Computed values

DFT-r2SCAN predicts that Na$_2$In$_3$SnPb$_2$ in Pmmm, no. 47 has a density of states N(E) averaged over approximately E$_F$ ± 0.4 eV of 0.470 states/eV per atom.

DFT (LDA) gives a neutral C antisite on the Mo site in MoSiC$_2$ in R3m, no. 160 (simulation box of 28 atoms) a density of states N(E) averaged over approximately E$_F$ ± 0.4 eV of 0.418 states/eV per atom.

DFT-PBEsol gives In substituting for Ag in B11 ZrAg in P4/nmm (1 in 16) a density of states N(E) averaged over approximately E$_F$ ± 0.4 eV of 0.546 states/eV per atom.

PBE+D3(BJ) predicts that BaSrAl$_8$ in C2/m, no. 12 has a density of states N(E) averaged over approximately E$_F$ ± 0.4 eV of 0.288 states/eV per atom.

DFT-r2SCAN gives orthorhombic PtSi in Pnma a density of states N(E) averaged over approximately E$_F$ ± 0.4 eV of 0.237 states/eV per atom.

DFT-r2SCAN gives a Ta substitutional on Zr in C16 Zr$_2$Ni in I4/mcm, no. 140 (substituted fraction x = 1/16) a density of states N(E) averaged over approximately E$_F$ ± 0.4 eV of 1.059 states/eV per atom.

DFT-PBE predicts that the (10-10) surface of WN in P63mc (10.1 Å film) has a density of states N(E) averaged over approximately E$_F$ ± 0.4 eV of 0.617 states/eV per atom.

DFT-r2SCAN gives a neutral Cu antisite on the Y site in YCu in Pm$\bar{3}$m, no. 221 (simulation box of 32 atoms) a density of states N(E) averaged over approximately E$_F$ ± 0.4 eV of 0.648 states/eV per atom.